the reaction Ni(CH2CHCH2)(Cp)* → Ni(CH2CHCH2)* + (Cp)* on Si-terminated NiSi2(111) precovered with 5.2 CH2CHCH2 per nm², 1.15 nm² cell by harmonic transition-state theory on optB88-vdW//rev-vdW-DF2 (remark: the same calculation in rev-vdW-DF2 missed its lab check on clean surfaces' barriers; counts from the reactant's rearranged layer; the top may be too high, as its layer is in a higher form than the reactant's; the search may have missed a lower arrangement of the layer; a lower path may have been missed; only an estimate, as no saddle converged; may be too fast, as any rise to the separated fragments isn't counted) => log10 γ (reaction probability per gas-phase collision with the surface, no blocking by the layer, 300 °C) -34.6